Calculated properties

Calculations on a slab model of the monoclinic ZrO₂ (1̄01) surface (P21/c, free-standing, 8 cation layers) (bare 2×1 slab) with r2SCAN+rVV10 (remark: not checked against measurements) yield a surface excess stress parallel to the cell edge of length 10.47 Å (positive values indicate tension) of -3.54 N/m, a surface stress f⊥ (perpendicular to the 10.47 Å cell edge, positive for tension) of 1.67 N/m and an abs. shear surface stress (along the 10.47 Å cell axis) of 0.03 N/m.